DFT results

rMS-RPBEl predicts that Ag2 Au1 Ba1 Pt1 (space group I4mm) (in the BaMg$_{2}$PtAu lattice) has a density of states within about 0.2 eV of the Fermi level of 0.340 states/eV per atom.